Computed values

crystal	space group	system	functional	initial shear modulus [GPa]
tetragonal NbAl₃ (niobium trialuminide)	No. 139	D022 structure, in shear on (110) along [1-11], other stresses relaxed	r²SCAN	104